Computed values

r2SCAN meta-GGA gives Sr$_2$PdIn$_6$ intermetallic (space group P$\bar{3}$m1, #164) a volume of 26.3 Å³/atom.
r2SCAN meta-GGA gives the barium yttrium palladium boride BaYPd$_8$B$_2$ (space group P6/mmm, #191) a volume of 16.6 Å³/atom.